First-principles data

Compound  Case  Method  Result
HfO2 (polar orthorhombic Pca2₁) doped with La on 6.25% of the cation sublattice and charge-balanced by vacancies on 1.56% of O sites  lattice-matched to the polar phase's (111) plane under -1% biaxial strain, own minimum-energy orientation, cation disorder from a single Hf30La2O63 SQS  r2SCAN+rVV10  mean Bader charge of La 2.13 e; mean Bader charge of Hf 2.72 e; mean Bader charge of O -1.36 e
La-doped tetragonal (P42/nmc) Hf0.25Zr0.75O2 with La on 6.25% of cation sites and compensating vacancies on 1.56% of O sites  fully relaxed, single Zr23Hf7La2O63 SQS  r2SCAN+rVV10  mean Bader charge of La 2.15 e; mean Bader charge of Zr 2.69 e; mean Bader charge of Hf 2.73 e; mean Bader charge of O -1.35 e